* Al2 As2 Ga1 Sb1 in I-4m2, at a pressure of 3 GPa: PBEsol average volume per atom 23.9 Å^3/atom